MgNbRhIr (F-43m) was studied in r2SCAN (remark: elastically unstable), where its crystallographic density D_x equals 11.1 g cm⁻³. CaNi2O4 (C2/m) was studied in r²SCAN+U, where its crystallographic density D_x equals 4.68 g cm⁻³. Ag2Zn6Ga3 (P-1) was studied in r2SCAN, where its crystallographic density D_x equals 7.80 g cm⁻³. Within r2SCAN, Cu2FeSn3S8 (R-3m) is found to have a crystallographic density D_x of 4.72 g cm⁻³. When Cu2FeSn3S8 (rhodostannite, I41/a) is measured, the density is 4.79 g/cm³. NaZn3(H2AsO4)(AsO4)2 (C2/c) was studied in r2SCAN, where its crystallographic density D_x equals 4.58 g cm⁻³. Experiment gives NaZn3(H2AsO4)(AsO4)2 (C2/c) a density of 4.49 g/cm³ (o'danielite, calculated from X-ray cell). Within r2SCAN, Pd4Ag3Sb (I4/mmm) (remark: elastically unstable) is found to have a crystallographic density D_x of 11 g cm⁻³. Within r2SCAN, Fe4Pd4Pt (I4/mmm) is found to have a crystallographic density D_x of 11.2 g cm⁻³. Ag5TeSe6 (C2/m) was studied in r2SCAN, where its crystallographic density D_x equals 7.23 g cm⁻³. Within r²SCAN+U, Sr3CaMn3TiO12 (Pma2) is found to have a crystallographic density D_x of 5.31 g cm⁻³. Bi4Mn6O19 (I23) was studied in r²SCAN+U, where its crystallographic density D_x equals 7.53 g cm⁻³. Within r2SCAN, PtIrO4 (Cmmm) is found to have a crystallographic density D_x of 11.6 g cm⁻³. Sr2PdAu4Ga3 (P-4m2) was studied in r2SCAN, where its crystallographic density D_x equals 9.93 g cm⁻³. Within r²SCAN+U, BaCoF4 (I4/mcm) is found to have a crystallographic density D_x of 4.52 g cm⁻³. As measured, BaCoF4 (Cmc21) has a density of 4.98 g/cm³ (single crystal). YAgAuZn (F-43m) was studied in r2SCAN (remark: elastically unstable), where its crystallographic density D_x equals 9.81 g cm⁻³. Pt2RhGe (Fmmm) was studied in r2SCAN, where its crystallographic density D_x equals 15.9 g cm⁻³. Sr2ZrVO6 (P-1) was studied in r²SCAN+U, where its crystallographic density D_x equals 5.41 g cm⁻³. BaPtAuSb2 (P2_1/m) was studied in r²SCAN+rVV10, where its crystallographic density D_x equals 10.3 g cm⁻³. Within r2SCAN, Ti5TaC4 (C2/m) is found to have a crystallographic density D_x of 6.34 g cm⁻³. AgGaSe2 (Pmn2_1) was studied in r²SCAN+rVV10, where its crystallographic density D_x equals 5.62 g cm⁻³. In experiments on AgGaSe2 (chalcopyrite, I-42d), the density is 5.84 g/cm³ (X-ray). Ca5P3 (P63/mcm) was studied in r2SCAN, where its crystallographic density D_x equals 2.46 g cm⁻³. Ba2InSbAs (P2_1/m) was studied in r²SCAN+rVV10, where its crystallographic density D_x equals 5.35 g cm⁻³. Within r2SCAN, Ni8SbAs2 (C2/m) is found to have a crystallographic density D_x of 9.19 g cm⁻³. Ba2TiTaO6 (Immm) was studied in r²SCAN+U, where its crystallographic density D_x equals 7.34 g cm⁻³. Within r2SCAN, CaPdF5 (Immm) is found to have a crystallographic density D_x of 3.68 g cm⁻³.